NbPdSi (space group Pnma, No. 62), -1% uniaxial strain along [100]
functional: WC
density of states within about 0.4 eV of the Fermi level: 0.579 states/eV per atom